monoclinic NiAgCu6 (P2/m, no. 10), P = 5 GPa by EAM (force field) → volume 12.1 Å³ per atom
orthorhombic Ni6In2SnSb (Pmm2, no. 25) by PBEsol → volume 15.1 Å³ per atom